Calculated properties

According to RPA@PBEsol, HfNi5 (No. 216) (remark: doubtful: it includes the strain energy of another functional's geometry) has a formation energy of -0.30 eV per atom.

At the LDA level, NiAg2Cu4 (I4mm) (remark: doubtful: it includes the strain energy of another functional's geometry) shows a formation energy of 0.07 eV per atom.

At the HSE06 level, CaCuBi (No. 62) (remark: doubtful: it includes the strain energy of another functional's geometry) shows a formation energy of -0.59 eV per atom.

According to r2SCAN, K2CdSiTe4 (I-42m) has a formation energy of -0.75 eV per atom.